Calculated properties

Crystal & Space group & Case & Theory & Remark & Result \\
\hline
Si$_{2}$H$_{6}$ adsorbed on a Ni/Si-terminated NiSi(111) slab already carrying 1.3 iPr-amd per nm² & - & 1.54 nm² cell, iPr-amd: N,N'-diisopropylacetamidinate & r²SCAN+rVV10//rev-vdW-DF2 & the same calculation in rev-vdW-DF2 missed its lab check on clean surfaces; an adsorbed state may be short-lived; the clean surface's cell may differ in width; it binds differently on the clean surface & change in adsorption energy from the clean surface (positive if weaker) 0.16 eV \\
hydroxylated α-cristobalite SiO$_{2}$(101) (single silanols, 4.9 OH/nm²) & - & band of the rock of CH3 bonded to N (mixed with the antisymmetric N-C stretch of CH3 bonded to N; the 2nd highest in wavenumber of 3 such; 8 modes per cell) at the reacting site after the step O-H* + Mo(NMe2)4 → O-Mo(NMe2)3* + HNMe2, 1.6 nm² cell & rev-vdW-DF2 & not checked against measurements; the product may have lower forms & infrared intensity (per cell, field normal to the surface) 120 km/mol \\
amorphous In-Ga-Zn oxide (In:Ga:Zn = 5:1:6) & - & In atom (bonded to 5 O and 1 H; to 6 O without the defect; 1.84 Å from the defect) at an O vacancy with one H 2.7 Å away (charge -1; as H on metal; the missing O was bonded to 1 In and 3 Zn; the metals nearest to the vacant site are Zn at 1.6 Å, Zn at 1.8 Å, In at 2.0 Å, Zn at 2.2 Å and Zn at 3.1 Å) & LAK on r²SCAN geometries & such values missed their lab check, which had only other elements; a learned potential made the glass; it may ionize in a larger cell; metals trap two of the electrons, and in HSE06 such forms are almost never as stable as charge +1 & quadrupole coupling C_Q of ¹¹⁵In 115 MHz \\
wurtzite AlN co-doped with Mg (25% of cation sites) and Ta (12.5% of cation sites) & - & (0001) film at -3% biaxial strain, one quasi-random Al30Mg12Ta6N48 cell, uniform polarization reversal through the layered hexagonal structure & DFT-PBEsol & not checked against measurements & switching barrier 421.8 meV per formula unit; energy of the reversed state relative to the start, with the dopants left in place -0.7 meV per formula unit; spontaneous polarization (half the charge switched along c) 137.6 μC/cm² \\
amorphous In-Ga-Zn oxide (In:Ga:Zn = 5:1:3) & - & O atom (bonded to 1 In and 3 Zn; 3.36 Å from the defect) at interstitial H (charge -1; as H on metal; nearest metals Zn at 1.7 Å, Zn at 1.9 Å, In at 2.3 Å, Ga at 2.4 Å and Zn at 3.1 Å) & LAK on r²SCAN geometries & such values missed their lab check; a learned potential made the glass; usually not the lowest form at this charge & quadrupole coupling C_Q of ¹⁷O 3.57 MHz \\
cubic OsAl & Pm$\bar{3}$m, cubic & Be diffusing by the vacancy mechanism, on Os's site, paired with a vacancy of Os & DFT-r2SCAN & not checked against measurements & solute-vacancy binding energy (positive if they attract) 0.31 eV \\
Te-substituted AlAs (F-43m, 3.12% Te occupancy on the As site, 6.8×10²⁰ cm⁻³) & - & periodic array of neutral dopants, at the undoped r2SCAN lattice, no spin-orbit coupling & HSE06 on r²SCAN geometries & not checked against measurements & band velocity relative to the undoped band's (corrected for the array's band folding, at the Fermi surface) 1.02; spectral weight kept by the unfolded band (at the Fermi surface) 93 %; share of the band on Te (at the Fermi surface) 3.3 %; share of the band on the replaced atom before doping (at the Fermi surface) 1.3 % \\
interstitial O near the interface of amorphous HfO2 on amorphous InGaZn4O7 & - & 0.3 Å into the amorphous HfO2 from interface 2, bonded to 1 O at charge +2, bonded to 1 Hf + 1 In + 1 Zn at charge -2 & DFT-HSE06 & one site in one model; a metastable level; includes a wider rearrangement of the stack; the defect moves or rebonds away from this site; not converged with the cell's size; this method missed its lab check; includes rebonding & mass-weighted displacement ΔQ between the charge states (0/-1) 6.5 amu^½ Å \\
bixbyite In2O3 & Ia-3 & Ru on In's site, on the In site with 6 O neighbours at a mean 2.18 Å, net spin 3 μB at charge +2 and 2 μB at charge +1 & DD-r²SCAN & - & mass-weighted displacement ΔQ between the charge states (+2/+1) 1.50 amu^½ Å; largest displacement of an atom between the charge states (+2/+1) 0.10 Å \\
bare amorphous HfO2 & - & etch step ClF3(g) → ClF (near the surface, with no covalent bond to it) + F (on 1 Hf) + F (on 1 O) (ClF3 breaking its Cl-F bond), 1.19 nm² cell & ωB97M-V//r²SCAN+rVV10 & not checked against measurements; one patch of a glass that a learned potential made & energy of the same dissociation (from the separated reactants to its lowest product found, which may be bonded otherwise than in the equation) -2.93 eV \\
cubic Y2O3 & Ia-3 & N on O's site, charge +4, C1 symmetry, local vibrational mode: the 3rd highest of 3, mostly of atoms other than the defect's N & PBEsol at r²SCAN's lattice & its lab check passed, but had no case like this & harmonic wavenumber 680 cm-1 \\
hexagonal HfB$_{2}$ (hafnium diboride) & P6/mmm, hexagonal & Be diffusing by the vacancy mechanism, on Hf's site, paired with a vacancy of Hf & DFT-r2SCAN & not checked against measurements; activation energies built on it missed their lab check & migration barrier (within the (001) plane) 4.93 eV; top of the highest hop in which the guest moves (above the lowest guest-vacancy pair) 4.93 eV \\